First-principles data

r²SCAN+rVV10 run on wurtzite GaN with Be on 12.5% of the cation sites and Si on 12.5% of the cation sites, stress-free, one quasi-random Ga36Be6Si6N48 cell, uniform polarization reversal through the layered hexagonal structure (remark: this method missed its lab check; real films switch at far lower fields) finished: intrinsic coercive field from the path's steepest slope (forward) = 38.4 MV/cm, intrinsic coercive field from the path's steepest slope (backward) = 38.5 MV/cm
ωB97M-V/C-PCM//B3LYP-D4 run on the aqueous cleavage of the Si-O bond of Si(OH)3-OH by water (helped by ethylenediamine), 3 further explicit waters, etchant at 1 mol/L, associative path (remark: this method missed its lab check; the change with temperature is unreliable) finished: log10 of the Eyring rate per bond in s⁻¹ (80 °C, 1 mol/L of etchant) = 3.2
r²SCAN ΔSCF run on h-BN, defect pair of a vacant nitrogen site and beryllium incorporated on the boron sublattice (Va_N–Be_B), at the measured lattice, charge +2, atom: Be with 3 N at 1.56 to 1.89 Å, part of the defect (remark: such values missed their lab check, which had only other elements) finished: core-level Be 1s binding-energy shift (relative to Be on B's site at charge -1) = 5.11 eV
r²SCAN+rVV10 run on fluorinated monoclinic ZrO2(001) surface bearing 7.5 bridging F/nm², after 2.8 O/nm² were each substituted by 2 F, removal of one surface atom as ZrF4(g), 1.07 nm² surface cell (remark: not checked against measurements; a rebuilt layer, which a real surface needn't reach; an upper bound) finished: removal energy (at the easiest site found, with any ligands taken from the surface) = 4.69 eV